DFT results

initially bare GaN(10-10), after replacing 2 N by 3 O at 3.0 places per nm² (0.99 nm² cell) was studied in HSE06//r²SCAN+rVV10, where its vacuum-referenced VBM of the slab's upper half equals -7.84 eV and its lowest unoccupied eigenvalue of the upper half of the slab, aligned to the vacuum level equals -5.04 eV.
I-covered Si(111) at 2.6 I atoms/nm², starting from the clean (2×2) reconstruction with adatoms and rest atoms (1.53 nm² cell) was studied in HSE06//r²SCAN+rVV10 (remark: a rebuilt layer, which a real surface needn't reach; r2SCAN+rVV10 missed its lab check on level shifts), where its vacuum-referenced VBM of the slab's upper half equals -5.13 eV and its lowest unoccupied eigenvalue of the upper half of the slab, aligned to the vacuum level equals -4.23 eV.
Ge(111)-H surface (one H on each top Ge atom) at an adsorbed HCl coverage of 1.6 per nm² (1.25 nm² cell) was studied in r²SCAN+rVV10 (remark: a rebuilt layer, which a real surface needn't reach; this method missed its lab check on level shifts), where its vacuum-referenced VBM of the slab's upper half equals -5.28 eV and its lowest unoccupied eigenvalue of the upper half of the slab, aligned to the vacuum level equals -4.45 eV.
a reconstruction of the clean β-phase Si3N4 (0001) face, decorated with 5.3 chlorine adatoms per nm² (1.50 nm² cell) was studied in HSE06//r²SCAN+rVV10 (remark: a rebuilt layer, which a real surface needn't reach), where its vacuum-referenced VBM of the slab's upper half equals -7.30 eV and its lowest unoccupied eigenvalue of the upper half of the slab, aligned to the vacuum level equals -5.31 eV.
Within r²SCAN+rVV10, the (001) surface of monoclinic WO3, bare at first, then loaded with 0.9 HF per nm² (1.08 nm² cell) is found to have a vacuum-referenced VBM of the slab's upper half of -8.22 eV and a lowest unoccupied eigenvalue of the upper half of the slab, aligned to the vacuum level of -6.65 eV.
α-quartz SiO2(10-10) with 7.6 vicinal silanols per nm², after adsorbing 1.5 HCl per nm² (1.31 nm² cell) was studied in r²SCAN+rVV10, where its vacuum-referenced VBM of the slab's upper half equals -8.28 eV and its lowest unoccupied eigenvalue of the upper half of the slab, aligned to the vacuum level equals -1.59 eV.
Within HSE06//r²SCAN+rVV10, initially adsorbate-free 4H-SiC(11-20) bearing 3.7 adsorbed HCl per nm² (1.07 nm² cell) (remark: r2SCAN+rVV10 missed its lab check on level shifts) is found to have a vacuum-referenced VBM of the slab's upper half of -6.67 eV and a lowest unoccupied eigenvalue of the upper half of the slab, aligned to the vacuum level of -4.00 eV.